r2SCAN+rVV10 gives an isolated Co adatom on Cu(100) whose top layer contains Ga at a fraction of 1/4 (remark: this method missed its lab check on metal adatoms; the added element's arrangement is assumed) an adsorption energy relative to the free atom (negative = bound) of -3.398 eV.